{"formula": "PbCoOsO₆", "sg": "P312", "xc": "r2SCAN+U shifted to the HSE06 gap", "long-wavelength refractive index": 3.39, "ε_∞": 11.5, "index of refraction n for 589 nm light": 4.19, "long-wavelength birefringence": 0.023, "Δn at 589 nm": 0.057, "photon energy hν at the 1 per micron onset of direct absorption [eV]": 0.91}
{"formula": "NiCu₂Au₂", "sg": "C2/m", "xc": "r²SCAN", "absorption cross section per particle volume (C_abs/V) for a small sphere immersed in water, 400 to 700 nm [μm²/μm³]": 20, "absorption cross section per particle volume (C_abs/V) for a small sphere immersed in water, 700 to 1350 nm [μm²/μm³]": 4.8}
{"formula": "Na₂PuBr₆", "sg": "Pnnm", "xc": "r2SCAN+rVV10", "magnetization [T]": 0.16}
{"formula": "Pu₃V₂N₆", "sg": "I4/mmm", "xc": "r²SCAN", "calculated band gap [eV]": 0.00}
{"formula": "K₄Pu₂Br₉", "sg": "P3̄c1", "xc": "r2SCAN+U", "first-neighbor distance r(Pu–Br) [angstrom]": 2.91, "first-neighbor distance r(K–Br) [angstrom]": 3.25}
{"formula": "Ta₅Ga", "sg": "Cmmm", "xc": "r²SCAN", "ρλ along the worst axis [×10⁻¹⁶ Ω m²]": 16.3}
{"formula": "Tl₅PuTe₄", "sg": "C2/m", "xc": "r2SCAN+rVV10", "E above hull [meV per atom]": 33, "energy of cohesion [eV/atom]": 3.14, "density [g/cc]": 8.49, "formation energy per atom including spin-orbit coupling [eV/atom]": -0.529}
{"formula": "Ba₂HfS₄", "sg": "I4/mmm", "xc": "r2SCAN+rVV10", "Hf NQCC (absolute value) [MHz]": 220, "highest nuclear quadrupole resonance frequency of hafnium [MHz]": 47.1}